Calculated properties

According to PBEsol, Al3GaP4 (P-43m) (+0.75% uniaxial strain along [001]) has a lowest q = 0 optical phonon frequency ν_opt (minus sign if imaginary) of 113.1 cm-1, an average high-frequency dielectric constant of 8.897 and a mean long-wavelength refractive index of 2.983. At the PET-OMat-S (machine-learned potential) level, Pb3C2Ge (P3m1, No. 156) shows a lowest q = 0 optical phonon frequency ν_opt (minus sign if imaginary) of 11.92 cm-1. According to PBEsol, AgAlSSe (R3m) (-1.5% biaxial strain in the (0001) plane) has a lowest q = 0 optical phonon frequency ν_opt (minus sign if imaginary) of 39.54 cm-1. At the PET-OMat-S (machine-learned potential) level, rock-salt SiC (+3.6% strain applied along the [111] axis) shows a lowest q = 0 optical phonon frequency ν_opt (minus sign if imaginary) of 316.8 cm-1.